Computed values

With r²SCAN, we obtain for a (010)-oriented surface of ScMgIn (Cmmm) a surface energy σ of 0.90 J/m².
Calculations on AcMg$_3$P$_3$ (P6$_3$/mmc) with HSE yield a computed direct gap E$_g$^dir of 1.90 eV.